| compound | symmetry | system | functional | result |
|---|---|---|---|---|
| tetragonal C1 Ga2 Ru2 Y1 | P4/mmm, No. 123 | Ag atom occupying a Ru lattice site, 1-in-8 replacement | HSE12s | density of states N(E) averaged over approximately E_F ± 0.4 eV 0.335 states/eV per atom |
| tetragonal Pt1 Rh1 Sc1 Sn1 | I-4m2, No. 119 | Fe atom occupying a Rh lattice site, 1-in-8 replacement | HSE06 | density of states N(E) averaged over approximately E_F ± 0.4 eV 0.251 states/eV per atom |
| Co2Ni3Si10 | I4/mmm | - | r2SCAN+rVV10+SOC | density of states N(E) averaged over approximately E_F ± 0.4 eV 0.153 states/eV per atom |
| tetragonal In1 Ir1 O4 | I4_1md, No. 109 | - | PBEsol | density of states N(E) averaged over approximately E_F ± 0.4 eV 0.559 states/eV per atom; VRH shear modulus G 53.00 GPa; E_Hill 146.6 GPa; C11 389.0 GPa; C12 44.70 GPa; C13 161.5 GPa |
| cubic Cr1 Cu7 | Fm-3m, No. 225 | - | r2SCAN | density of states N(E) averaged over approximately E_F ± 0.4 eV 0.323 states/eV per atom; spin polarization near the Fermi level -9.50 %; largest atomic spin magnetic moment 3.563 Bohr magnetons |
| La5Ga2Sn | I4/mcm | neutral Sn-on-La antisite (6-fold site), 32-atom cell | MS0 | density of states N(E) averaged over approximately E_F ± 0.4 eV 0.873 states/eV per atom |
| orthorhombic N1 Ti3 Zn1 | Cmcm, No. 63 | - | LDA | density of states N(E) averaged over approximately E_F ± 0.4 eV 0.739 states/eV per atom |
| ZrTi3V2Si6 | Pm | - | SCAN+rVV10 | density of states N(E) averaged over approximately E_F ± 0.4 eV 0.600 states/eV per atom |